Calculations on a P-for-Si substitution at a Si dangling bond whose Si is back-bonded to two C and one N, near the nitrided SiO2/4H-SiC(11-20) interface (0.7 Å into the 4H-SiC from interface 2) with r2SCAN (remark: one site in one model; the same calculation in HSE06 missed its lab check) yield a +1/0 trap level above the valence band edge of 4H-SiC of 0.24 eV.